## IrNi5Zn6 (Cmmm, #65), (010) slab, 18.3 Å film
PBEsol results
theoretical band gap: 0.00 eV

## LaRuGe3 (I4mm), (100) surface, 4.4 Å film
HSE06 results
remark: doubtful: it includes the strain energy of another functional's geometry
surface energy: 1.25 J/m²

## WPt8 (I4/mmm, #139), (001) slab, 3.9 Å film
optPBE-vdW results
remark: doubtful: it includes the strain energy of another functional's geometry
surface energy: 2.01 J/m²

## Ca2AsH (P4/nmm, #129)
PBEsol results
theoretical band gap: 0.70 eV

## Ni3AlZn2Ga (C2/m, #12)
r2SCAN results
energy of formation: -0.33 eV per atom

## Zr12C6As2PSe3 (P-62m)
SevenNet-0 (machine-learned potential) results
volume: 16.6 Å³ per atom

## Na5Cl4Br (C2/m, #12), (110) slab, 11.4 Å film
r2SCAN results
electron affinity: 1.57 eV

## Zr2TiNbN4 (P4mm, #99)
r2SCAN results
volume: 11.2 Å³ per atom

## In3Se2S (P3m1), neutral Se vacancy (site 1 of 4), 48-atom cell, from the pure elements
LDA results
remark: doubtful: it includes the strain energy of another functional's geometry
defect formation energy: 2.45 eV

## SrLaCuTe3 (P2_1/m, #11)
r2SCAN-L results
theoretical smallest direct gap: 0.682 eV

## rutile TiO2 (P42/mnm)
rigid-ion Morse (force field) results
shear modulus (Hill average): 131.6 GPa
Young's modulus (Hill average): 330.9 GPa
elastic constant C11: 348.0 GPa
elastic constant C12: 160.3 GPa
elastic constant C13: 144.8 GPa
elastic constant C33: 456.6 GPa
experimental value: shear modulus = 112.4 GPa (rutile, 298 K, isotropic average), Young's modulus = 284.2 GPa (rutile, polycrystal, 298 K), C11 = 271.4 GPa (rutile, single crystal, 298 K, adiabatic), C12 = 177.96 GPa (rutile, single crystal, 298 K), C13 = 146.6 GPa (rutile, single crystal), C33 = 480 GPa (rutile, 298 K)

## TiPdSi (Pnma, #62), (010) slab, 7.5 Å film
HSE06 results
theoretical band gap: 0.00 eV

## ScZrRuGa (P4mm, #99), (110) slab, 6.9 Å film
r2SCAN+SOC results
density of states within about 0.2 eV of the Fermi level: 0.806 states/eV per atom

## TaNb2Rh3 (P4/mmm, #123), tungsten substituting for tantalum, 1 in 4
r2SCAN results
lattice constant a: 2.842 Å
lattice constant c: 11.54 Å
mean distance from the doped site to its 12 nearest neighbours: 2.777 Å
change in volume per atom: -0.596 %

## Sr6RhGa2 (P31m, #157), neutral strontium vacancy (12-fold site), 27-atom cell, from the pure elements
HSE06 results
remark: doubtful: it includes the strain energy of another functional's geometry
defect formation energy: 1.21 eV

## Zr2TiN3 (P-62c, #190)
LAK results
density of states within about 0.4 eV of the Fermi level: 0.546 states/eV per atom

## MgNiSi (P4/nmm, #129), (100) slab, 5.8 Å film
LDA results
remark: doubtful
density of states within about 0.2 eV of the Fermi level: 0.534 states/eV per atom

## V3GaC2 (P6_3/mmc, #194), neutral vanadium vacancy (6-fold site), 48-atom cell, from the pure elements
BEEF-vdW results
remark: doubtful: it includes the strain energy of another functional's geometry
defect formation energy: 4.79 eV

## Mg4Cd5HgTe10 (C222, #21)
HSE06 results
density: 5.112 g/cm³
mean distance to the nearest neighbour: 2.815 Å
lattice constant a: 6.533 Å
lattice constant b: 32.51 Å
lattice constant c: 6.533 Å
mean distance from Cd to its 4 nearest neighbours: 2.840 Å

## Hf2TiCu4Si4 (C2/m, #12), neutral silicon vacancy (next to 6 Cu, 2 Hf and 1 Ti), 33-atom cell
PBEsol results
density of states within about 0.4 eV of the Fermi level: 0.476 states/eV per atom

## Ag2Bi2O2SSe (P4mm), Pb substituting for Bi (site 2 of 2), 1 in 8
r2SCAN+rVV10 results
theoretical widest gap near the Fermi level: 0.762 eV
theoretical gap between filled and empty levels: 0.000 eV

## plutonium oxyfluoride (PuOF) (P4/nmm, #129), (100) slab, 7.8 Å film
r2SCAN results
remark: doubtful: it includes the strain energy of another functional's geometry
surface energy: 0.77 J/m²

## Mn4Al3 (I4/mmm, #139)
PET-OMat-S (machine-learned potential) results
remark: without LO-TO splitting
top optical phonon: 401 cm⁻¹

## WPt5Zn4 (P4/mmm, #123)
r2SCAN results
volume: 14.4 Å³ per atom

## In3GaP2As2 (Fmm2, #42)
r2SCANh+SOC results
theoretical widest gap near the Fermi level: 1.077 eV
theoretical gap between filled and empty levels: 1.077 eV

## Ag10Zn2AsP (I4/mmm, #139)
PET-OMat-S (machine-learned potential) results
transverse speed of sound in a polycrystal: 1.490 km/s
elastic Debye temperature: 189.8 K

## Mn2Fe3Co2 (C2/m), (110) surface, 7.6 Å film
r2SCAN results
net moment: 2.84 μB per atom

## CaNi2P4 (Fddd, #70), (010) slab, 6.9 Å film
optPBE-vdW results
work function: 4.11 eV

## Ti3RuZn2 (P4/mmm, #123), (101) slab, 8.8 Å film
r2SCAN results
mean distance to the nearest neighbour: 2.605 Å
distance between the film's outermost nuclei: 7.909 Å
shortest distance between two atoms: 2.417 Å

## Zn2Ge3O8, (100) film, about 10 Å thick (on the ordered crystal's own axes)
HSE06 results
theoretical smallest direct gap: 4.548 eV

## La5Ru3Ga2 (I2_13, #199), lead substituting for gallium, 1 in 8
HSE06 results
theoretical gap between filled and empty levels: 0.000 eV

## Ga6N5P (R3, #146), neutral gallium vacancy (site 3 of 4), 24-atom cell, from the pure elements
PBEsol results
defect formation energy: 3.82 eV